Computed values

At the DFT-LDA level, VTaO4 [No. 119] (NSP calculation) (remark: doubtful: it includes the strain energy of another functional's geometry) shows an energy difference E − E_FM (reference initialized as FM) of 187.3 meV per V atom.
At the GGA-PBE level, FeBC [P63mc] (-0.5% biaxial strain in the (11-20) plane) shows a density of states N(E) averaged over approximately E_F ± 0.2 eV of 0.446 states/eV per atom, a spin polarization P close to the Fermi level of -25.80 %, a highest spin moment of any atom of 2.486 Bohr magnetons, an elastic strain energy of 0.677 meV atom⁻¹ and a direction-averaged in-plane stress σ_ip (positive for tension) of -2.107 GPa.